DFT results

At the r2SCAN+rVV10 with HSE06 band edges level, rhombohedral Al$_{2}$O$_{3}$(01$\bar{1}$2) deposited on Si$_{2}$N$_{2}$O(110) shows a VBO (Al$_{2}$O$_{3}$ − Si$_{2}$N$_{2}$O) of -1.31 eV and a CBO (Al$_{2}$O$_{3}$ − Si$_{2}$N$_{2}$O) of 0.237 eV.

At the r2SCAN+rVV10 with HSE06 band edges level, an Ir(001) coating on KBr(110) shows an n-type SBH of 2.19 eV.

At the r2SCAN+rVV10 level, Fm-3m BaO(100) on P-43m Cu3TaSe4(100) shows a minimum atom–atom distance between film and substrate of 1.84 Å.

At the r2SCAN+rVV10 level, Ta6CN2 in P-31m shows a mean atomic volume of 13.4 Å3/atom.

According to r2SCAN+rVV10 with HSE06 band edges, PbF$_{2}$(110) deposited on PbZrO$_{3}$(100) has a VBO (PbF$_{2}$ − PbZrO$_{3}$) of -1.61 eV and a CBO (PbF$_{2}$ − PbZrO$_{3}$) of 0.285 eV.

According to HSE06, BrClIn$_{2}$ in Pmc2$_{1}$ has an assured HSE06 hole DOS effective mass of 0.80 m₀.

At the r2SCAN+rVV10 level, Si$_{3}$Ge(112) [diamond structure (110)] with a rhombohedral Ga$_{2}$O$_{3}$(01$\bar{1}$2) overlayer shows a work of separation of 2.07 J/m2, a minimum atom–atom distance between film and substrate of 1.66 Å and an interfacial dipole energy of -0.875 eV.

At the r2SCAN+rVV10 level, cubic ZnS(110) with a LaZn$_{5}$(0001) overlayer shows a minimum atom–atom distance between film and substrate of 2.30 Å and an interfacial dipole energy of -0.143 eV.

At the r2SCAN+rVV10 level, Pm-3m Ti3AlC(110) on R-3c Al2O3(0001) shows a minimum atom–atom distance between film and substrate of 2.17 Å and an interfacial dipole energy of 1.13 eV.

According to r2SCAN+rVV10, Bi$_{2}$Al$_{4}$O$_{9}$(001) with a LiF(100) overlayer has a work of separation of 0.243 J/m2, a minimum atom–atom distance between film and substrate of 2.07 Å and an interfacial dipole energy of 0.204 eV.

According to r2SCAN+rVV10, hexagonal Si$_{3}$N$_{4}$(0001) with a PtIn$_{2}$(111) overlayer (remark: this method failed a lab check: work of separation) has a work of separation of 1.93 J/m2.

At the r2SCAN level, copper containing dissolved strontium at 750 kelvin shows a free energy of solute segregation to grain boundaries of -1.95 eV, a ΔE$_{seg}$ (deepest site) of -2.33 eV and a solute relaxation volume of 20.6 Å3.

At the r2SCAN+rVV10 level, a Cr(110) coating on HfSiO$_{4}$(100) (remark: this method failed a lab check: a work of adhesion's change between two substrates) shows a work of separation of 1.41 J/m2, an interfacial work of adhesion (bounded above by 2γ of the metal) of 1.41 J/m2 and a contact angle θ of 123 °.

At the r2SCAN+rVV10 with HSE06 band edges level, YGa$_{2}$(10$\bar{1}$1) on an AlN(10$\bar{1}$0) substrate (remark: this method failed a lab check: a barrier's change between two metals on one substrate) shows an n-type SBH of 2.61 eV and a p-type SBH of 3.03 eV.

At the dielectric-dependent PBE0 level, amorphous B$_{2}$Si$_{2}$O$_{7}$ on top of GaN (remark: a learned potential made the glass) shows a computed forbidden gap width of the dielectric of 10.4 eV.

According to r2SCAN+rVV10 with HSE06 band edges, Fm-3m Au(110) on Pnma PbBr2(001) (remark: this method failed a lab check: a barrier's change between two metals on one substrate) has an n-type SBH of 1.37 eV and a p-type SBH of 2.15 eV.

At the HSE06 with spin–orbit coupling level, the Ga$_{0.75}$In$_{0.25}$As/Ga$_{0.9375}$In$_{0.0625}$As interface, coherently strained to (001)-oriented GaAs shows a CBO (Ga0.9375In0.0625As − Ga0.75In0.25As) of 0.165 eV, a VBO (Ga0.75In0.25As − Ga0.9375In0.0625As) of 0.0765 eV, a computed band gap E$_{g}$ of Ga0.75In0.25As of 0.950 eV and a computed band gap E$_{g}$ of Ga0.9375In0.0625As of 1.19 eV.

At the r2SCAN level, BHf$_{2}$Sb in P6$_{3}$/mmc shows a mean atomic volume of 18.4 Å3/atom.

At the r2SCAN+rVV10 with HSE06 band edges level, MgF$_{2}$(110) deposited on TiO$_{2}$(110) [P4$_{2}$/mnm] shows a VBO (MgF$_{2}$ − TiO$_{2}$) of -2.97 eV and a CBO (MgF$_{2}$ − TiO$_{2}$) of 3.29 eV.

At the r2SCAN with HSE06 band edges level, a Sr/InAs(110) Schottky junction (remark: this method failed a lab check: a barrier's change between two contacts on one III–V crystal; this method failed a lab check: a barrier's change between two nitrides or other such compounds on Si or Ge) shows an n-type SBH of -0.671 eV and a p-type SBH of 0.920 eV.

At the r2SCAN+rVV10 level, Sr$_{3}$Sn$_{2}$O$_{7}$(100) with a NaCl(110) overlayer, lattice match 2 shows a work of separation of 0.545 J/m2, a minimum atom–atom distance between film and substrate of 2.33 Å and an interfacial dipole energy of 1.23 eV.

According to r2SCAN+rVV10, K$_{3}$Sb(0001) with a NiSb$_{2}$(010) overlayer (remark: this method failed a lab check: work of separation) has a work of separation of 0.858 J/m2.

At the r2SCAN+rVV10 with HSE06 band edges level, P-3m1 MgBr2(0001) on F-43m BeS(110) shows a VBO (MgBr$_{2}$ − BeS) of -0.861 eV and a CBO (MgBr$_{2}$ − BeS) of 0.521 eV.

According to r2SCAN+rVV10 with HSE06 band edges, KBr(100) deposited on BaO$_{2}$(110), lattice match 2 has a VBO (KBr − BaO$_{2}$) of -1.46 eV and a CBO (KBr − BaO$_{2}$) of 0.201 eV.